Formula & Symmetry & Case & Theory & Remark & Result \\
\hline
W2NiP3 & C2/m & r2SCAN structure, axes b < c < a & HSE06 + Boltzmann transport with a constant mean free path & the same calculation in r2SCAN missed its lab check & ordinary weak-field Hall coefficient at 295 K (negative if electron-like) (averaged over directions) 4.28 ×10⁻¹⁰ m³/C \\
hexagonal SnRhHf & P$\bar{6}$2m & r2SCAN structure & LAK + Boltzmann transport with a constant mean free path & the same calculation in r2SCAN missed its lab check; so anisotropic that a polycrystal's value can lie far from the mean; numerically unsure, as it hardly conducts in one direction & ordinary weak-field Hall coefficient at 295 K (negative if electron-like) (field along a) 3.12 ×10⁻¹⁰ m³/C; ordinary weak-field Hall coefficient at 295 K (negative if electron-like) (field along c) -166 ×10⁻¹⁰ m³/C; ordinary weak-field Hall coefficient at 295 K (negative if electron-like) (averaged over directions) -53.4 ×10⁻¹⁰ m³/C \\